Computed values

When the CH2CCC* + O* → CHCCC* + OH* step on the (0001) surface of Ru is calculated with harmonic transition-state theory on optB88-vdW//rev-vdW-DF2 (remark: the same calculation in rev-vdW-DF2 missed its lab check on barriers), the log10 of the forward rate constant in s⁻¹ at 200 °C, per site at unit coverages is -4.4, the log10 of the forward rate constant in s⁻¹ at 300 °C, per site at unit coverages is -1.2, the log10 of the forward rate constant in s⁻¹ at 400 °C, per site at unit coverages is 1.0 and the log10 of the reverse rate coefficient in s⁻¹ per surface site at 300 °C, for unit coverages of the reacting species is 3.7.

We ran harmonic transition-state theory on optB88-vdW//rev-vdW-DF2 on AlCl2(a) → AlCl(a) + Cl(a) on the Mo(111) facet (remark: the same calculation in rev-vdW-DF2 missed its lab check on barriers) and found that its log10 of the rate constant of the forward reaction in s⁻¹ at 200 °C is 11.2, its log10 of the rate constant of the forward reaction in s⁻¹ at 300 °C is 11.4, its log10 of the rate constant of the forward reaction in s⁻¹ at 400 °C is 11.6 and its log10 of the reverse rate coefficient in s⁻¹ per surface site at 300 °C, for unit coverages of the reacting species is 8.7.